According to PBEsol on r2SCAN geometries, Fe diffusing interstitially in NbSi₂ (niobium disilicide) [P6₂22, #180] has a magnetic moment of the iron atom in the minimum-energy configuration of 0 μ_B.
According to PBEsol on r2SCAN geometries, Fe diffusion by exchange with a vacancy in Ti₅Si₃ (pentatitanium trisilicide) [P6₃/mcm, #193] (substituting for Ti, as a complex with a vacant Ti site) has a magnetic moment of the iron atom in the minimum-energy configuration of 0.73 μ_B.